{"formula": "YAgAu2Zn2", "sg": "P-3m1", "xc": "r2SCAN", "DOS at E_F [per eV per atom]": 0.37}
{"formula": "monoclinic BHO₉P₂RbV", "sg": "P2₁/c", "xc": "r2SCAN+U", "magnetisation μ_0M [T]": 0.12}
{"formula": "LiSr6Ru2O12", "sg": "C2/m", "xc": "r2SCAN", "abs(C_Q) for Ru [MHz]": 10.6, "Ru NQR frequency ν_NQR (highest line) [MHz]": 3.17}
{"formula": "Ca3AuAl3Sn2", "sg": "P-62m", "xc": "r2SCAN", "Ca-site V_zz [×10²¹ V/m²]": -0.89, "EFG asymmetry parameter η at the Ca site": 0.09, "abs(C_Q) for Ca [MHz]": 0.883, "Ca NQR frequency ν_NQR (highest line) [MHz]": 0.189, "Al-site V_zz [×10²¹ V/m²]": -1.09, "EFG asymmetry parameter η at the Al site": 0.21}